First-principles data

Formula & Symmetry & Theory & Remark & Result \\
\hline
Ge & P4₃2₁2, tetragonal & r2SCAN & - & theoretical electronic band gap 0.7 eV \\
Al₄As₂PSb & I4̄, tetragonal & AM05 & doubtful & conduction-band effective mass 0.28 m0 \\
ZnLi₂Au & F4̄3m, cubic & r2SCAN & - & cell volume per atom 15 Å³/atom \\
Pt₃Mo & Pmmn, orthorhombic & PBEsol & - & lowest optical phonon frequency at Γ (imaginary shown as negative) 90.13 1/cm \\
PtRuLa₂Si₆ & Amm2, orthorhombic & HSE06 & - & formation energy from the elements -0.9 eV atom⁻¹ \\
Ca4Mg4SeSTe6 & Pm & PET-MAD-S 1.6 (machine-learned potential) & doubtful: the cell and its end members may not have kept one structure & energy of mixing ΔE_mix (reference states: Mg₈SeSTe₆ and Ca₈SeSTe₆, both in space group Pm) 32.21 meV atom⁻¹ \\
SnTi₂Se₆ & P3̄m1, trigonal & rVV10 & - & lowest optical phonon frequency at Γ (imaginary shown as negative) 19.44 1/cm \\
Ni₂PdRuSi₂ & P4mm, tetragonal & PBEsol & - & single-crystal elastic constant C33 369.6 GPa; single-crystal elastic constant C44 94.28 GPa; orientationally averaged unscreened plasma frequency 2.324 eV; Drude plasma frequency for light polarized in the basal plane 2.104 eV; ω_p ∥ c 2.712 eV; direction-averaged ρλ 25.99 10⁻¹⁶ Ω m² \\